First-principles data

We ran HSE on a B interstitial in AlGaSb<sub>2</sub> (space group P-4m2, #115) (chemically ordered alloy) (remark: the guest may have taken a host atom's site) and found that its distance from the B atom to its nearest neighbour, Sb (charge +1) is 2.35 Å.
When a C atom (bonded to H and 2 C; one of 3 alike) of intact adsorbed pyridine on bare Ge(100), with buckled dimers (p(2×2)) (coverage 0.78 per nm²) is calculated with PBEsol ΔSCF on r²SCAN+rVV10 geometries (remark: not checked against measurements; less sure, as electrons probably drifted into a level that the hole pulls down), the core-level C 1s binding-energy shift (relative to C bonded to H and 2 C in gaseous pyridine, a mean over 3 such atoms) is -0.61 eV.
We ran LC-ωPBE on the •Si≡C3 defect near the interface of SiO<sub>2</sub> on polar-face 4H-SiC in model 3 (0.6 Å into the 4H-SiC from interface 1, the Si face, (0001), of 4H-SiC against SiO2, total charge 0, reaction: Si• + H2 → Si-H + H) (remark: one path at one site in one model; the same calculation in HSE06 missed its lab check) and found that its reaction energy from separated reactants to separated products is 0.56 eV.
When an O atom (bonded to 2 In and 2 Ga; 3.75 Å from the defect) at an O vacancy (charge +2; the missing O was bonded to 1 In and 3 Ga; nearest metals In at 2.0 Å, Ga at 2.3 Å, Ga at 2.3 Å, Ga at 2.6 Å and Ga at 3.4 Å) in amorphous indium gallium zinc oxide with an atomic ratio of In:Ga:Zn = 1:2:1 is calculated with r²SCAN (remark: such values missed their lab check; a learned potential made the glass; includes a lasting rearrangement of the glass), the quadrupole coupling C_Q of ¹⁷O is 2.28 MHz and the field-gradient asymmetry η is 0.39.
We ran LAK on r²SCAN geometries on an In atom (bonded to 6 O; 3.66 Å from the defect) at interstitial H (charge -1; as a hydroxyl; nearest metals Zn at 2.3 Å, Zn at 2.3 Å, Zn at 2.6 Å, In at 2.6 Å and In at 2.6 Å) in amorphous In-Zn oxide (In:Zn = 1:5) (remark: such values missed their lab check, which had only other elements; a learned potential made the glass; metals trap two of the electrons, and in HSE06 such forms are almost never as stable as charge +1) and found that its quadrupole coupling C_Q of ¹¹⁵In is -296 MHz.
When an O atom (of a hydroxyl; neighbours Zn at 1.97 Å (which has 4 O), Zn at 2.07 Å (4 O), Zn at 2.08 Å (4 O); H at 0.973 Å; 0.97 Å from the defect) at interstitial H (charge +1; as a hydroxyl; nearest metals Zn at 2.5 Å, Zn at 2.5 Å, Zn at 2.5 Å, Zn at 2.8 Å and Zn at 2.8 Å) in a-GaZnO (Ga:Zn = 1:2) is calculated with r²SCAN with a full core hole (remark: such values missed their lab check; a learned potential made the glass), the shift of the onset of the O K-edge absorption (relative to the same atom without the defect) is 2.35 eV and the shift of the centroid of the O K-edge absorption (relative to the same atom without the defect) is 0.73 eV.
We ran r²SCAN+rVV10 on a free-standing (110) film of 6 cation layers cut from rutile (P42/mnm) TiO2 (2×1 cell, bare, doped with 1 Hf for Ti per 38 Å² cell, dopants in the middle layers) (remark: not checked against measurements) and found that its solution energy (taking up monoclinic HfO2 and giving off rutile TiO2) is 0.586 eV per Hf and its magnitude of the change on doping in the vacuum-level step is 0.22 eV.
We ran RPBE at r²SCAN's lattice on the vacancy-N pair (Va<sub>Zn</sub>–N<sub>O</sub>) in wurtzite ZnO (charge state +1, C1 symmetry) (remark: the defect's name may not fit its relaxed structure) and found that its bond length N-O (at the defect) is 1.251 Å.
When an O atom (bonded to 3 Ga; 2.29 Å from the defect) at an O vacancy (charge 0; the missing O was bonded to 1 In and 3 Ga; nearest metals Ga at 1.5 Å, Ga at 2.0 Å, Ga at 2.4 Å, In at 2.5 Å and Ga at 3.2 Å) in amorphous In-Ga-Zn oxide (In:Ga:Zn = 1:4:1) is calculated with r²SCAN (remark: such values missed their lab check; a learned potential made the glass), the quadrupole coupling C_Q of ¹⁷O is 4.41 MHz and the field-gradient asymmetry η is 0.63.
We ran r²SCAN molecular dynamics on the recoil ejection of RuO from the surface of initially bare Ru(0001), then modified (added O: 1.3 per nm²) (kick along the outward normal to the group RuO as a whole with ligands that it shared with its neighbours, which has 9 Ru-Ru and 2 O-Ru bonds to the surface and whose Ru lies 1.09 Å below the highest atom, 0.76 nm² cell at 0 K, one trajectory after a recoil of 10.3 eV, the departing fragment being the kicked atoms with any ligands that hung on them, less any that have broken away) and found that its greatest force pulling the departing fragment back is 4.91 eV/Å and its rise of the departing fragment at the greatest force is 0.65 Å.
We ran r²SCAN on r²SCAN+rVV10 geometries on HfS<sub>2</sub>(P-3m1):Re_Hf 2.08%, 3.1×10²⁰ cm⁻³ (non-SOC calculation, bulk layered phase, ordered array of charge-neutral dopants, undoped lattice constants from r2SCAN+rVV10) (remark: not checked against measurements) and found that its mean energy of the majority-spin Re d level in the valence band (above the valence band edge) is -0.12 eV, its bottom of the majority-spin Re d level in the valence band (above the valence band edge) is -0.24 eV, its top of the majority-spin Re d level in the valence band (above the valence band edge) is -0.02 eV, its filling of the majority-spin Re d level in the valence band is 100 % and its share on Re of the majority-spin Re d level in the valence band is 41 %.
When the reaction Co(acac)2* + O* → Co(acac)* + CH3C(O)2CHC(CH3)O* on Co(0001) (acac: acetylacetonate) is calculated with RPBE//rev-vdW-DF2 (remark: only an estimate, as no saddle converged), the activation barrier from the separately adsorbed reactants is 2.55 eV.